Simulation summary

r2SCAN run on La2Ag3ZnAl4 in P-4m2 finished: Drude plasma frequency = 4.59 eV, vF,rms = 5.85 ×10⁵ m/s, electrical resistivity times electron MFP = 14.7 ×10⁻¹⁶ Ω m², minimum unscreened plasma frequency = 3.75 eV, largest intraband plasma frequency = 4.95 eV, resistivity scaling figure of merit ρλ for the best axis = 12.7 ×10⁻¹⁶ Ω m²
r2SCAN run on YPtSi in P-6m2 finished: Drude plasma frequency = 5.32 eV, vF,rms = 5.68 ×10⁵ m/s, electrical resistivity times electron MFP = 10.7 ×10⁻¹⁶ Ω m², minimum unscreened plasma frequency = 4.52 eV, largest intraband plasma frequency = 5.68 eV, resistivity scaling figure of merit ρλ for the best axis = 10.4 ×10⁻¹⁶ Ω m²
r2SCAN run on Ca5Pd in Pmma finished: Drude plasma frequency = 2.70 eV, vF,rms = 3.54 ×10⁵ m/s, electrical resistivity times electron MFP = 25.8 ×10⁻¹⁶ Ω m², minimum unscreened plasma frequency = 2.64 eV, largest intraband plasma frequency = 2.76 eV, resistivity scaling figure of merit ρλ for the best axis = 25.0 ×10⁻¹⁶ Ω m²
r2SCAN run on Np2TcIr3P4 in P-4m2 finished: Drude plasma frequency = 2.75 eV, vF,rms = 3.76 ×10⁵ m/s, electrical resistivity times electron MFP = 26.5 ×10⁻¹⁶ Ω m², minimum unscreened plasma frequency = 1.33 eV, largest intraband plasma frequency = 3.23 eV, resistivity scaling figure of merit ρλ for the best axis = 19.6 ×10⁻¹⁶ Ω m²
r2SCAN run on LaMgZr2 in P4mm finished: Drude plasma frequency = 3.16 eV, vF,rms = 2.91 ×10⁵ m/s, electrical resistivity times electron MFP = 16.2 ×10⁻¹⁶ Ω m², minimum unscreened plasma frequency = 2.47 eV, largest intraband plasma frequency = 3.46 eV, resistivity scaling figure of merit ρλ for the best axis = 13.4 ×10⁻¹⁶ Ω m²
r2SCAN run on HfPd2Al5 in I4/mmm finished: Drude plasma frequency = 4.05 eV, vF,rms = 7.26 ×10⁵ m/s, electrical resistivity times electron MFP = 22.6 ×10⁻¹⁶ Ω m², minimum unscreened plasma frequency = 2.91 eV, largest intraband plasma frequency = 4.51 eV, resistivity scaling figure of merit ρλ for the best axis = 18.6 ×10⁻¹⁶ Ω m²
r2SCAN run on Zr2MnCoIr2Al2 in P-4m2 finished: Drude plasma frequency = 2.43 eV, vF,rms = 3.72 ×10⁵ m/s, electrical resistivity times electron MFP = 35.1 ×10⁻¹⁶ Ω m², minimum unscreened plasma frequency = 2.39 eV, largest intraband plasma frequency = 2.44 eV, resistivity scaling figure of merit ρλ for the best axis = 35.1 ×10⁻¹⁶ Ω m²
r2SCAN run on Y2Ir2Al3 in C2/m finished: Drude plasma frequency = 3.90 eV, vF,rms = 4.93 ×10⁵ m/s, electrical resistivity times electron MFP = 17.6 ×10⁻¹⁶ Ω m², minimum unscreened plasma frequency = 3.19 eV, largest intraband plasma frequency = 4.71 eV, resistivity scaling figure of merit ρλ for the best axis = 13.7 ×10⁻¹⁶ Ω m²
r2SCAN run on LaOs4B4 in P42/n finished: Drude plasma frequency = 2.16 eV, vF,rms = 1.80 ×10⁵ m/s, electrical resistivity times electron MFP = 20.7 ×10⁻¹⁶ Ω m², minimum unscreened plasma frequency = 2.00 eV, largest intraband plasma frequency = 2.45 eV, resistivity scaling figure of merit ρλ for the best axis = 16.2 ×10⁻¹⁶ Ω m²
r2SCAN run on CrMn2CoN in P4/mmm finished: Drude plasma frequency = 3.53 eV, vF,rms = 3.34 ×10⁵ m/s, electrical resistivity times electron MFP = 15.4 ×10⁻¹⁶ Ω m², minimum unscreened plasma frequency = 2.86 eV, largest intraband plasma frequency = 3.83 eV, resistivity scaling figure of merit ρλ for the best axis = 13.4 ×10⁻¹⁶ Ω m²
r2SCAN run on Zr4Cr in I4/m finished: Drude plasma frequency = 2.94 eV, vF,rms = 2.40 ×10⁵ m/s, electrical resistivity times electron MFP = 14.9 ×10⁻¹⁶ Ω m², minimum unscreened plasma frequency = 2.43 eV, largest intraband plasma frequency = 3.76 eV, resistivity scaling figure of merit ρλ for the best axis = 9.24 ×10⁻¹⁶ Ω m²
r2SCAN run on TiCo6Zn5 in P2/m finished: Drude plasma frequency = 1.73 eV, vF,rms = 1.79 ×10⁵ m/s, electrical resistivity times electron MFP = 33.2 ×10⁻¹⁶ Ω m², minimum unscreened plasma frequency = 1.52 eV, largest intraband plasma frequency = 1.95 eV, resistivity scaling figure of merit ρλ for the best axis = 27.6 ×10⁻¹⁶ Ω m²